LiMnSeTe in Cm | LDA | theoretical band gap E$_g$ 0.00 eV